crystal & symmetry & system & measured & method & remark & result \\
\hline
CoTe3 & Im-3 & (100) surface & - & r2SCAN+rVV10 & - & surface energy 0.30 J/m² \\
H2 Hf1 S1 & Pmmn & - & - & DFT (r2SCAN) & - & volume 10.7 Å³ per atom \\
α-MoO3 & Pnma & - & - & r2SCAN+rVV10 & - & electron self-trapping energy 0.22 eV; depth of the self-trapped electron's level 0.71 eV \\
Cu1 Hf1 K1 S3 & Cmcm & (010) surface & - & DFT (r2SCAN) & - & surface energy 0.33 J/m² \\
Sc2Rh3Al9 & C2/c & (111) surface & - & DFT (r2SCAN) & - & surface energy 1.91 J/m² \\
lead nickel vanadate (PbNi$_2$V$_2$O$_8$) & R$\bar{3}$ & - & - & r2SCAN+U & - & largest atomic moment 1.68 μB; magnetisation 0.00 T; lead of parallel spins over the best other order -25 meV per magnetic atom \\
Rb2Zn3Se4 & Ibam & - & - & hybrid DFT (HSE06) & - & computed least direct gap 3.05 eV; density 4.54 g/cm³; energy above competing phases -18 meV/atom \\
ordered Ge$_{0.5}$Si$_{0.5}$ & R$\bar{3}$m & - & Ge0.5Si0.5 (alloy, amorphous): optical gap = 1.45 eV (film, hydrogenated a-Si,Ge:H, about 50 at.% Ge, glow discharge, Tauc plot) & hybrid DFT (HSE06) & - & computed band gap 1.00 eV \\
Ca1 Ga15 Sb15 Te1 & R3m & (21$\bar{3}$1) surface & - & r2SCAN+rVV10 & may be polar & surface energy 0.73 J/m² \\
ordered Mg$_{0.2}$Hg$_{0.8}$Te & I$\bar{4}$m2 & - & - & r2SCAN+rVV10 & - & volume 34.5 Å³ per atom \\
F3 Hg1 Rb1 & Pnma & - & - & r2SCAN+rVV10 & - & magnetic moment 0.00 μB per atom \\
Al2 Be2 Cs1 Sb1 Te4 & P$\bar{4}$2$_1$m & (001) surface & - & HSE06, as a correction to r2SCAN+rVV10 & - & ionisation energy by HSE06 1.32 eV; electron affinity by HSE06 at the most stable face -0.62 eV \\